Calculated properties

## amorphous Ga-Zn oxide (Ga:Zn = 5:1), Ga atom (neighbours O at 1.82, 1.83 and 1.84 Å; nearest metal Ga at 2.80 Å; 1.68 Å from the defect) at an O vacancy holding one H (charge 0; as H on metal; the missing O was bonded to 2 Ga and 1 Zn; nearest metals Ga at 1.7 Å, Ga at 1.8 Å, Zn at 2.4 Å, Ga at 2.9 Å and Ga at 3.1 Å)
LAK on r²SCAN geometries results
remark: not checked against measurements; a learned potential made the glass; the isotropic part lacks core polarization; this form is never the stable one in HSE06
isotropic ⁶⁹Ga hyperfine coupling: 493 MHz
principal ⁶⁹Ga hyperfine value (smallest in size): 436 MHz
principal ⁶⁹Ga hyperfine value (middle in size): 441 MHz
principal ⁶⁹Ga hyperfine value (largest in size): 602 MHz